monoclinic HfO<sub>2</sub> (space group P2<sub>1</sub>/c), Al<sub>Hf</sub>-F<sub>i</sub> complex, charge -1, spin 1/2, about C1 symmetry, nucleus: Al with 5 O at 1.83 to 2.13 Å, part of the defect, 3.58 Å from the atom with the most spin
functional: HSE06
remark: this charge is never the stable one
²⁷Al quadrupolar coupling constant: 7.03 MHz
η<sub>Q</sub>: 0.34
local spin population from Voronoi analysis: 0.000 electrons

a-InGaZnO (In:Ga:Zn = 2:1:2), O vacancy (charge +1; the missing O was bonded to 2 Ga and 1 Zn; nearest metals Ga at 1.6 Å, Ga at 1.9 Å, Zn at 2.1 Å, Zn at 3.0 Å and In at 3.2 Å)
functional: HSE06
remark: not checked against measurements; a learned potential made the glass
E(q) − [E(q+1) + E(q−1)]/2 (positive means charge state q is never stable): 1.19 eV

CH<sub>2</sub>OH* → HCHO* + H* on Mo(321)
functional: optB88-vdW//rev-vdW-DF2
remark: the same calculation in rev-vdW-DF2 missed its lab check
activation barrier relative to the adsorbed reactant: 0.61 eV

formation of IrO* and chd* from IrO(chd)* on the Ir(211) facet, chd: 1,3-cyclohexadiene
functional: rev-vdW-DF2
remark: this method puts whole depositions too far uphill
ΔE of reaction with adsorbates at infinite separation: -1.19 eV

N-doped Si (Fd-3m, 7.7×10²⁰ cm⁻³, 1.56 at.% substitutional N), periodic array of neutral dopants, at the undoped r2SCAN lattice, site symmetry 3m, no spin-orbit coupling
functional: r²SCAN
remark: not checked against measurements; another form is close in energy, and other methods may prefer it
doping-induced valence-band-edge shift ΔE<sub>v</sub> for the lowest split component (minority spin): -0.059 eV
spectral weight of the lowest sublevel of the split VB edge for minority spin: 61 %
doping-induced valence-band-edge shift ΔE<sub>v</sub> for the second-lowest split component (minority spin): 0.006 eV
share of the valence-band-edge spectral weight in its second-lowest split component (minority spin): 28 %

TiI4 on a clean silicon (100) surface, p(2×2) reconstruction with asymmetric (buckled) dimers, coverage 0.85 per nm², intact
functional: rev-vdW-DF2//r²SCAN+rVV10
remark: the same calculation in r2SCAN+rVV10 missed its lab check; at best metastable, as a reacted form is lower in r2SCAN+rVV10
binding energy to the surface (negative if bound): -2.25 eV

gaseous SiMe3(dmp)⁺, doublet, rearranged, cation of: (3-dimethylaminopropyl)trimethylsilane
functional: ωB97X-D3(BJ)
shortest Si–C distance: 1.853 angstrom
d(Si–N): 1.910 angstrom

CH<sub>2</sub>C(CH<sub>2</sub>)OH* → CH<sub>2</sub>C(CH)OH* + H* on Ni(111)
functional: r²SCAN+rVV10//rev-vdW-DF2
remark: the same calculation in rev-vdW-DF2 missed its lab check
activation barrier relative to the adsorbed reactant: 0.58 eV

gas-phase dissociative attachment (e + W(CO)<sub>4</sub>(NH<sub>3</sub>) → CO + W(CO)<sub>3</sub>(NH<sub>3</sub>)⁻)
functional: B2GP-PLYP-D3(BJ)//ωB97X-D3(BJ)
remark: not checked against measurements
thermodynamic threshold (T = 0 K): 0.86 eV

the reaction Ru(CH2CHCH2)2(cod)(g) + 3 H2(g) → Ru(s) + 7 C2H4(g), cod: 1,5-cyclooctadiene
functional: RPBE//rev-vdW-DF2
remark: this method missed its lab check, putting depositions too far uphill
electronic reaction energy ΔE<sub>r</sub>: -0.14 eV
reaction Gibbs energy at 200 °C with all gaseous species at partial pressures of 1 bar: -3.35 eV
reaction Gibbs energy at 300 °C with all gaseous species at partial pressures of 1 bar: -4.04 eV
reaction Gibbs energy at 400 °C with all gaseous species at partial pressures of 1 bar: -4.70 eV

an isolated pair of neutral Sc and Tl atoms, lowest electronic state found, spin-unrestricted
functional: scalar-relativistic LDA
remark: unlike r2SCAN's
net number of unpaired electrons at 1.6 Å: 2

3R-MoS<sub>2</sub> (space group R3m), Cl<sub>S</sub>, on the 3a site with 3 Mo neighbours at a mean 2.40 Å
functional: HSE06
remark: a charge may not be stable; this method missed its lab check
E(0/1-) - E<sub>VBM</sub>: 1.30 eV
E<sub>CBM</sub> - E(0/1-): 0.04 eV

α-Al<sub>2</sub>O<sub>3</sub>, Se<sub>O</sub>, net spin 0 μB at charge +2 and 1 μB at charge +1
functional: DD-r²SCAN
remark: one charge is never the lowest (negative U); a lower electronic state was found; such values missed their lab check
Franck–Condon shift d<sub>FC</sub> in charge state +2, from the geometry of charge state +1: 2.55 eV
Franck–Condon shift d<sub>FC</sub> in charge state +1, from the geometry of charge state +2: 2.87 eV

S at the coincidence-type interphase boundary between (111)-oriented Cu and (0001)-oriented, Ta-terminated trigonal Ta<sub>2</sub>N, most stable site, one solute atom per 0.72 nm², matched at 13:9 surface cells, rotated by 13.9°, Ta2N strained by -1.2% and -1.2%
functional: r²SCAN
remark: an idealized interface, with no sites tried inside the Ta2N
solute-to-nearest-Cu distance for the S solute: 2.27 angstrom
solute-to-nearest-Ta distance for the S solute: 2.41 angstrom
q<sub>Bader</sub> of the S solute: -1.04 e
Voronoi atomic volume of segregated S: 12.9 Å^3

cubic Dy<sub>2</sub>O<sub>3</sub>, Ca<sub>Dy</sub>, on the 8a site with 6 O neighbours at a mean 2.28 Å
functional: r²SCAN with HSE06 band edges + a polaron self-interaction correction
remark: this method missed its lab check on levels
ZPL (e⁻ capture at q = 0): 4.48 eV
relaxation energy for electron capture in charge state 0: 1.01 eV
mean phonon energy ħω for electron capture at q = 0: 45 meV
lower-bound Huang-Rhys factor for capture of an electron by the defect with charge 0: 22.4
classical nonradiative multiphonon (NMP) barrier for electron capture in charge state 0: 2.96 eV
PL band width W(300 K) for electron capture by the 0 state: 0.60 eV

cobalt–silver neutral-atom pair in isolation, lowest electronic state found, spin-unrestricted
functional: scalar-relativistic CCSD(T)
remark: less sure, as one determinant describes the pair poorly; unlike r2SCAN's
net number of unpaired electrons at 1.1 Å: 2

monoclinic Al<sub>8</sub>Mo<sub>3</sub> (space group C2/m), off-center Cl_Mo, the 4i Mo site, cell with β = 101°
functional: PBEsol + defect scattering theory
remark: not checked against measurements; only the initial slope, as a whole at.% may add far less; may not be converged with the cell's size
Tr(Δρ<sub>0</sub>)/(3c) (c → 0): 9400 μΩ cm per at.%

substitutional N on the O site in amorphous In-Ga-O (In:Ga = 1:2), at an O site originally bonded to Ga at 1.83 Å, In at 2.06 Å, In at 2.15 Å
functional: r²SCAN
remark: a learned potential made the glass; not checked against measurements, and a related check on crystals missed; the RPA puts such levels lower in energy; one site in one model
E<sub>CBM</sub> - E(1+/1-): 0.72 eV

cubic Cu (space group Fm-3m), free-standing [110] nanowire (d = 1.02 nm), 18 atoms per repeat
functional: PBEsol on rescaled r²SCAN geometries
remark: this method missed its lab check on elements' work functions
work function Φ: 4.51 eV

loss of one Cl atom from adsorbed AlClF<sub>2</sub> to the surface, forming AlF<sub>2</sub>* and Cl*, on Al-terminated Al<sub>3</sub>Ta(110)
functional: harmonic transition-state theory on rev-vdW-DF2
remark: this method missed its lab check on barriers
log10 of the forward rate constant in s⁻¹ at 200 °C: 5.1
log10 of the forward rate constant in s⁻¹ at 300 °C: 6.5
log10 of the forward rate constant in s⁻¹ at 400 °C: 7.5
log10(k<sub>rev</sub>/s⁻¹) at 300 °C, per site at unit coverages: 11.9
log10 of the reactive sticking coefficient at 300 °C: 0.0

glassy InGaZnO<sub>4</sub>, Zn atom (bonded to 4 O; 3.78 Å from the defect) at interstitial H (charge +1; as a hydroxyl; nearest metals Zn at 2.2 Å, In at 2.6 Å, Ga at 2.7 Å, In at 2.8 Å and Ga at 2.9 Å)
functional: r²SCAN
remark: such values missed their lab check; a learned potential made the glass
⁶⁷Zn quadrupole coupling constant (C_Q): -13.0 MHz
asymmetry parameter η of the electric field gradient tensor: 0.20

tellurium–lead neutral-atom pair in isolation, lowest electronic state found, head-on collision, by centre-of-mass energy
functional: scalar-relativistic ωB97M-V
remark: not checked against measurements
apsis of the collision at 300 eV: 1.049 angstrom
apsis of the collision at 1000 eV: 0.786 angstrom
apsis of the collision at 3000 eV: 0.576 angstrom

gas-phase reaction Ti(OMe)3(OEt) → Ti(OH)(OMe)3 + C2H4
functional: ωB97M-V//PBE0-D3(BJ)
remark: not checked against measurements
enthalpy of activation at 298 K (one step): 265.5 kJ/mol
ΔG^‡ for one step at 298 K, 1 bar: 263 kJ/mol
ΔG^‡ for one step at 500 K, 1 bar: 261 kJ/mol
ΔG^‡ for one step at 700 K, 1 bar: 259 kJ/mol

Pt3Ge2 (space group Cmcm), r2SCAN structure, axes a < c < b
functional: LAK
ρλ along the a axis at constant λ: 9.27 ×10⁻¹⁶ Ω m²
(ρ₀λ)_b, constant mean free path: 15.9 ×10⁻¹⁶ Ω m²
(ρ₀λ)_c, constant mean free path: 16.4 ×10⁻¹⁶ Ω m²
product of bulk resistivity and electron mean free path ρ<sub>0λ</sub> (constant λ, conductivity averaged over directions): 13.0 ×10⁻¹⁶ Ω m²